| compound | symmetry | method | theoretical Eg [eV] |
|---|---|---|---|
| Ga3Si5Te8Zr8 | Pm, #6 | r2SCAN | 0.00 |
| CdCu2Se4Si | I-42m, #121 | HSE06 | 1.52 |
| CaCo2Pt2 | I4/mmm, #139 | r2SCAN | 0.00 |
| O18TeTl6W2 | P2_1, #4 | HSE06 | 1.84 |
| GeSeSr3 | Pnma, #62 | HSE06 | 0.64 |
| CsN3Zr2 | I4/mmm, #139 | HSE06 | 1.88 |
| Ir4KO24Sr7Ta4 | P-4, #81 | r2SCAN | 0.00 |
| Cu3Ir8Li4Sb4Sc3Sn6Zr7 | P2, #3 | DD-r²SCANH with spin-orbit coupling | 0.81 |